DFT results

Within AM05, Ba1 F6 Pb1 Sr1 (Imm2) (remark: doubtful: it includes the strain energy of another functional's geometry) is found to have an energy of mixing from Ba2PbF6 and Sr2PbF6 in the Immm structure of 5.892 meV/atom.